Calculated properties

According to r²SCAN, a neutral N vacancy in Hf6CN5 (C2/m) (N-rich) has a formation energy E_f of 3.48 eV.
At the HSE level, a neutral oxygen monovacancy in ordered Ge0.5Si0.5O2 (No. 82) (O-rich) shows a formation energy E_f of 4.04 eV.
According to r2SCAN+rVV10, a neutral molybdenum monovacancy in GeMo4S8 (No. 216) (Mo-rich) has a formation energy E_f of 2.40 eV.
According to r2SCAN+U, a neutral nickel monovacancy in olivine NiMgSiO4 (Ni-rich) has a formation energy E_f of 4.83 eV.
At the r2SCAN+rVV10 level, a neutral Sb vacancy in Ca2Sb2S5 (P21/c) (Sb-rich) shows a formation energy E_f of 2.71 eV.
At the r2SCAN+rVV10 level, a neutral selenium monovacancy in In5As3Se3 (No. 25) (Se-rich) shows a formation energy E_f of 1.46 eV.
At the r²SCAN level, a neutral rhodium monovacancy in L12 Rh3Sc (Rh-rich) shows a formation energy E_f of 1.92 eV.
According to r²SCAN, a neutral selenium monovacancy in SnK3Se3 (No. 14) (Se-rich) has a formation energy E_f of 1.79 eV.
According to r²SCAN, a neutral nitrogen monovacancy in Ti2YN2 (No. 71) (N-rich) has a formation energy E_f of 4.70 eV.
At the r²SCAN level, a neutral iron monovacancy in GaNi4Fe3 (No. 139) (Fe-rich) shows a formation energy E_f of 0.80 eV.
At the r²SCAN level, a neutral molybdenum monovacancy in Mo5CaO8 (No. 14) (Mo-rich) shows a formation energy E_f of 2.74 eV.
At the r²SCAN level, a neutral copper monovacancy in orthorhombic CdCu2GeSe4 (Cu-rich) shows a formation energy E_f of 0.20 eV.
According to r²SCAN, a neutral O vacancy in Sr2RuNbO6 (P4/mbm) (O-rich) has a formation energy E_f of 3.99 eV.
At the r2SCAN+rVV10 level, a neutral selenium monovacancy in Ge3TeSe2 (No. 156) (Se-rich) shows a formation energy E_f of 2.47 eV.
At the r2SCAN+rVV10 level, a neutral tellurium monovacancy in ordered Mg0.75Hg0.25Te (No. 121) (Te-rich) shows a formation energy E_f of 2.59 eV.
At the r²SCAN level, a neutral nitrogen monovacancy in Ti3GaN2 (No. 194) (N-rich) shows a formation energy E_f of 3.70 eV.